r2SCAN+rVV10 gives rhombohedral Mn2Ba3O8 in R-3m (+1.5% [0001] uniaxial strain) an effective mass of electrons of 1.69 m₀. HSE06@PBE gives defect chalcopyrite Ga2CdS4 a theoretical smallest direct gap of 2.991 eV. Experiment gives it a smallest direct gap of 3.44 eV (direct, optical absorption). revTPSS gives diamond cubic Si in Fd-3m (remark: without LO-TO splitting) a top zone-centre optical mode of 509 cm^-1. In the lab, Si (Fd-3m) shows a highest zone-centre phonon of 15.56 THz (diamond, Raman spectroscopy). GGA-PBEsol gives trigonal Bi3Ni2 in P-3m1 (constrained to the Ni2In3 lattice) an electronic density of states near the Fermi level (within about 0.2 eV) of 0.453 states/eV per atom.